{"formula": "Ba₄In₆O₁₃", "sg": "No. 45", "xc": "DFT (r2SCAN)", "mean net atomic charge of Ba from Bader analysis [e]": 1.56, "mean net atomic charge of In from Bader analysis [e]": 1.87, "mean net atomic charge of O from Bader analysis [e]": -1.35}
{"formula": "Y₂RuIr₃Si₄", "sg": "No. 115", "xc": "DFT (r2SCAN)", "number of 4d electrons per yttrium atom in filled states": 2.0, "occupied Y 4d band centre relative to EF [eV]": -2.96, "number of 4d electrons per ruthenium atom in filled states": 7.6, "occupied Ru 4d band centre relative to EF [eV]": -2.53, "number of 5d electrons per iridium atom in filled states": 8.1, "occupied Ir 5d band centre relative to EF [eV]": -3.46}
{"formula": "Pd5Pt6Al", "sg": "Cmmm", "xc": "DFT (r2SCAN)", "d ln M/d ln V": 18.6, "bulk modulus [GPa]": 224}
{"formula": "Ba₄Y₃F₁₇", "sg": "No. 1", "xc": "DFT (r2SCAN)", "mean atomic volume [Å3/atom]": 14.9}
{"formula": "Ca₂RhAuN", "sg": "No. 123", "xc": "DFT (r2SCAN)", "small-sphere absorption in water over the 400–700 nm range [μm²/μm³]": 30, "small-sphere absorption in water over the 700–1350 nm range [μm²/μm³]": 3.8}
{"formula": "C₄H₈ClNO₂S", "sg": "No. 14", "xc": "r²SCAN+rVV10", "magnitude of the S quadrupole coupling constant [MHz]": 44.3, "maximum sulfur nuclear quadrupole resonance (NQR) frequency [MHz]": 23.5, "Vzz at the Cl nucleus [×10²¹ V/m²]": 1.60, "electric field gradient asymmetry η at the chlorine nucleus": 0.95, "magnitude of the Cl quadrupole coupling constant [MHz]": 3.16, "maximum chlorine nuclear quadrupole resonance (NQR) frequency [MHz]": 1.80}
{"formula": "Ac2MgIrO6", "sg": "P21/c", "xc": "DFT (r2SCAN)", "number of 6d electrons per actinium atom in filled states": 1.1, "occupied Ac 6d band centre relative to EF [eV]": -4.33, "number of 5f electrons per actinium atom in filled states": 0.4, "occupied Ac 5f band centre relative to EF [eV]": -3.96, "number of 5d electrons per iridium atom in filled states": 6.6, "occupied Ir 5d band centre relative to EF [eV]": -3.65}
{"formula": "LaRhPdAs₂", "sg": "No. 129", "xc": "DFT (r2SCAN)", "optical reflectivity R at 450 nm [%]": 41, "optical reflectivity R at 550 nm [%]": 35, "optical reflectivity R at 633 nm [%]": 42, "optical reflectivity R at 650 nm [%]": 44}
{"formula": "Tl2CaFe3F12", "sg": "C2/m", "xc": "r²SCAN+U", "total magnetic moment per atom [μB/atom]": 0.22}
{"formula": "Tm₅Ru₂", "sg": "No. 15", "xc": "DFT (r2SCAN)", "mean net atomic charge of Tm from Bader analysis [e]": 1.09, "mean net atomic charge of Ru from Bader analysis [e]": -2.71}
{"formula": "AgScSnSe₄", "sg": "No. 74", "xc": "r²SCAN+rVV10", "N_4d(EF) of Ag in states/(eV·Ag atom)": 0.019, "N_3d(EF) of Sc in states/(eV·Sc atom)": 0.003, "N_5s(EF) of Sn in states/(eV·Sn atom)": 0.002, "N_5p(EF) of Sn in states/(eV·Sn atom)": 0.001, "N_4p(EF) of Se in states/(eV·Se atom)": 0.026}
{"formula": "Y₂Cu₂Sn₃", "sg": "No. 63", "xc": "DFT (r2SCAN)", "N_4d(EF) of Y in states/(eV·Y atom)": 0.47, "N_3d(EF) of Cu in states/(eV·Cu atom)": 0.067, "N_5s(EF) of Sn in states/(eV·Sn atom)": 0.016, "N_5p(EF) of Sn in states/(eV·Sn atom)": 0.23}
{"formula": "Gd₃VO₇", "sg": "No. 20", "xc": "DFT (r2SCAN)", "computed electronic band gap [eV]": 1.75}
{"formula": "Ba₂CrTaO₆", "sg": "No. 225", "xc": "r²SCAN+U", "single-crystal elastic constant C11 [GPa]": 317, "single-crystal elastic constant C12 [GPa]": 101, "single-crystal elastic constant C44 [GPa]": 116}
{"formula": "Sb4As2Se3", "sg": "C2/m", "xc": "r²SCAN+rVV10", "density of electronic states at εF [per eV per atom]": 0.037}
{"formula": "TmCoSn", "sg": "No. 62", "xc": "DFT (r2SCAN)", "abs(ms) on Co (SOC, no 4f moments) [μ_B]": 1.55}
{"formula": "NaNiHP₂O₇", "sg": "No. 2", "xc": "r²SCAN+U", "E_f [eV per atom]": -2.16}
{"formula": "C₃H₉F₆N₃O₂V₂", "sg": "No. 17", "xc": "r²SCAN+U+rVV10", "mass density [g/cm³]": 2.26}
{"formula": "Sr₂TaMoO₆", "sg": "No. 14", "xc": "r²SCAN+U", "E_f [eV per atom]": -3.10}
{"formula": "Cu₇V₆O₁₉", "sg": "No. 2", "xc": "hybrid DFT (HSE06)", "computed direct band gap [eV]": 1.69}
{"formula": "AgHfF₅", "sg": "No. 71", "xc": "hybrid DFT (HSE06)", "computed electronic band gap [eV]": 4.83}
{"formula": "YbPtZn", "sg": "No. 62", "xc": "DFT (r2SCAN)", "bulk modulus K [GPa]": 101}
{"formula": "Ti₃Ni₁₂Sb", "sg": "No. 123", "xc": "DFT (r2SCAN)", "N_3d(EF) of Ti in states/(eV·Ti atom)": 0.30, "N_3d(EF) of Ni in states/(eV·Ni atom)": 0.33, "N_5s(EF) of Sb in states/(eV·Sb atom)": 0.009, "N_5p(EF) of Sb in states/(eV·Sb atom)": 0.86}
{"formula": "TiNi₄Zn", "sg": "No. 216", "xc": "DFT (r2SCAN)", "G-modulus [GPa]": 87.4, "Young modulus [GPa]": 228, "lateral contraction ratio ν": 0.31, "mass density [g/cm³]": 8.13, "bulk modulus [GPa]": 195, "AU": 0.28}